Computed values

crystal, symmetry, case, theory, remark, formation energy [eV]
V₂MnBr₆ (vanadium manganese bromide), "C2/m, monoclinic", "neutral Mn antisite on the vanadium site (Mn_V), 27 atoms per supercell, pure elements as reference", rVV10, not the ground state, 0.26
Mg-Pd-Ag compound Mg₃Pd₁₂Ag, "P4/mmm, tetragonal", "neutral vacant Pd site (VPd) (site 2 of 5), 32 atoms per supercell, pure elements as reference", HSE06, doubtful: it includes the strain energy of another functional's geometry, 1.09
AuSbOS, P21, "neutral S vacancy (3-fold site), 32-atom cell, from the pure elements", LAK, doubtful: it includes the strain energy of another functional's geometry, 0.84
Pb3Sn2SSe4, I4/mmm, "neutral Se-on-Pb antisite (next to 6 Se), 30-atom cell, from the pure elements", SevenNet-0 (machine-learned potential), -, 1.78
MgCd₂Zn₃S₆ (magnesium cadmium zinc sulfide), "Cm, monoclinic", "neutral F at an interstitial site (Fᵢ), 36 atoms per supercell, pure elements as reference", HSE06, doubtful: it includes the strain energy of another functional's geometry, -1.37
AgMnInTe₃ (silver manganese indium telluride), "P1, triclinic", "neutral Te self-interstitial (Teᵢ), 36 atoms per supercell, pure elements as reference", mBEEF, doubtful: it includes the strain energy of another functional's geometry, 1.51
ZnTa₂N₄ (zinc tantalum nitride), "Fd3̄m, cubic", "neutral vacant Zn site (VZn), 28 atoms per supercell, pure elements as reference", MACE-MPA-0 (machine-learned potential), -, 3.15
Sn₄ZrS₄Se₆, "P3m1, trigonal", "neutral Zr antisite on the Sn site (ZrSn) (site 3 of 4), 45 atoms per supercell, pure elements as reference", PET-OMat-S+D3(BJ) (machine-learned potential), -, -2.32